| crystal | symmetry | system | functional | remark | ΔE$_{sub}$ [eV] |
|---|---|---|---|---|---|
| half-Heusler TiPtGe | - | $\mathrm{Mo_{Ge}}$, 1 in 8 | SevenNet-0+D3(BJ) (machine-learned potential) | - | 2.93 |
| Ag3SbS2Se2 | C2 | Te substituting for S, 1 in 8 | BLYP | doubtful: it includes the strain energy of another functional's geometry | 0.36 |
| YSc4In3N8 | Pm | C substituting for N (site 5 of 8), 1 in 16 | PBEsol | - | 3.53 |
| ScGa$_{3}$Al$_{3}$N$_{7}$ | Cm | $\mathrm{Cd_{Al}}$ (site 2 of 3), 1 in 9 | r²SCAN+rVV10 | - | 5.79 |
| Ca$_{5}$Au$_{2}$ | P$\bar{1}$ | $\mathrm{Sr_{Ca}}$ (3-fold site), 1 in 20 | WC | doubtful: it includes the strain energy of another functional's geometry | 0.09 |
| Sr2PdAg | P4/mmm | La substituting for Sr, 1 in 16 | r²SCAN+SOC | doubtful: it includes the strain energy of another functional's geometry | -0.35 |
| alpha-MoB$_{2}$ | P6/mmm | $\mathrm{Na_{Mo}}$, 1 in 18 | LDA | doubtful: it includes the strain energy of another functional's geometry | 0.76 |
| Y$_{2}$CrFe | R3m | substitutional vanadium impurity at the Cr site, 1 in 7 | MACE-MPA-0 (machine-learned potential) | - | -0.14 |
| Ta$_{2}$NbSb | P4$_{2}$/mmc | $\mathrm{Ti_{Nb}}$, 1 in 8 | HSE06 | doubtful: it includes the strain energy of another functional's geometry | 0.11 |
| orthorhombic AgCNS | - | substitutional vanadium impurity at the Ag site, 1 in 8 | LDA | doubtful: it includes the strain energy of another functional's geometry | 0.23 |
| Pt2Si | P31m | W substituting for Pt (4-fold site), 1 in 18 | SevenNet-l3i5 (machine-learned potential) | - | 1.31 |
| AuAgS4 | P2/c | As substituting for S (site 1 of 2), 1 in 16 | LDA | doubtful: it includes the strain energy of another functional's geometry | 0.71 |
| V$_{6}$RhSi | Pm$\bar{3}$ | $\mathrm{Sn_{Si}}$, 1 in 4 | HSE06 | - | 1.80 |
| TiV$_{5}$Sn$_{2}$ | P$\bar{4}$m2 | $\mathrm{Al_{Sn}}$, 1 in 8 | SG4 | - | 0.21 |
| Pt$_{2}$BiSe$_{3}$ | R$\bar{3}$m | $\mathrm{Pb_{Bi}}$, 1 in 4 | SevenNet-l3i5 (machine-learned potential) | doubtful: it includes the strain energy of another functional's geometry | -0.40 |
| GaAlPSb | Pm | $\mathrm{Se_{Sb}}$ (site 2 of 2), 1 in 8 | PBEsol | - | -0.23 |